First-principles data

| compound | space group | theory | remark | result |
|---|---|---|---|---|
| FeOsIn6 | Pmn21, orthorhombic | PET-OMat-S (machine-learned potential) | - | shear modulus (VRH average) 45.10 GPa; aggregate Young's modulus Y (VRH) 113.0 GPa; highest Gamma-point phonon wavenumber of the calculated cell 246.5 cm-1; excess enthalpy over a mechanical mixture of P42/mnm OsIn3 and P42/mnm FeIn3 1.058 meV atom⁻¹; Poisson's ratio (Hill) 0.253; polycrystalline P-wave velocity 3.963 km s⁻¹ |
| Ga3AlN3As | Pm, monoclinic | r²SCAN | - | shear modulus (VRH average) 80.90 GPa; aggregate Young's modulus Y (VRH) 204.4 GPa; Poisson's ratio (Hill) 0.264; Vickers hardness H_V from an empirical formula 12.22 GPa; polycrystalline P-wave velocity 6.831 km s⁻¹; polycrystalline shear wave velocity 3.870 km s⁻¹ |
| Hf2Nb2CN3 | P2/m | PET-OMat-S (machine-learned potential) | - | shear modulus (VRH average) 133.8 GPa; aggregate Young's modulus Y (VRH) 341.8 GPa; Poisson's ratio (Hill) 0.278; polycrystalline P-wave velocity 6.347 km s⁻¹; polycrystalline shear wave velocity 3.522 km s⁻¹; Debye temperature (elastic) 517.6 K |
| CaAuAs | P63mc | r²SCAN | doubtful | shear modulus (VRH average) 33.69 GPa; aggregate Young's modulus Y (VRH) 86.93 GPa; C11 163.4 GPa; C12 84.18 GPa; C13 25.87 GPa; C33 83.71 GPa |
| Cu8Au | Immm, orthorhombic | PET-OMAD-S (machine-learned potential) | - | shear modulus (VRH average) 48.96 GPa; aggregate Young's modulus Y (VRH) 132.8 GPa; highest Gamma-point phonon wavenumber of the calculated cell 251.5 cm-1; Poisson's ratio (Hill) 0.356; polycrystalline P-wave velocity 4.508 km s⁻¹; polycrystalline shear wave velocity 2.131 km s⁻¹ |
| IrCu3 | R-3m, rhombohedral | MACE-MPA-0 (machine-learned potential) | - | shear modulus (VRH average) 65.12 GPa; aggregate Young's modulus Y (VRH) 173.4 GPa; C11 305.7 GPa; C12 149.1 GPa; C13 96.31 GPa; C33 263.8 GPa |
| Ti5WZn2 | I4/mmm, tetragonal | PET-MAD-S 1.6 (machine-learned potential) | - | shear modulus (VRH average) 37.55 GPa; aggregate Young's modulus Y (VRH) 102.2 GPa; C11 198.2 GPa; C12 71.71 GPa; C13 103.4 GPa; C33 146.5 GPa |
| TaCuZn2 | P4mm, tetragonal | PET-OMat-S (machine-learned potential) | - | shear modulus (VRH average) 56.82 GPa; aggregate Young's modulus Y (VRH) 147.2 GPa; C11 187.3 GPa; C12 89.31 GPa; C13 97.17 GPa; C33 145.4 GPa |